With rev-vdW-DF2, we obtain for the band of the O-H stretch of OH bonded to Si (one mode per cell) at the reacting site before the step (O)2Hf(NEtMe)2* + H2O → (O)2Hf(NEtMe)(OH)* + HNEtMe (earlier: Hf(NEtMe)4 binds at O-H and loses NEtMe as HNEtMe, then the grafted group loses NEtMe as HNEtMe to another O-H) on a-SiO₂ terminated by OH at an areal density of 4.1 nm⁻² (simulation cell of 1.5 nm²) (remark: not checked against measurements; one small patch, and a learned potential made the glass) an infrared intensity I⊥ (per cell, field perpendicular to the surface plane) of 29 km/mol.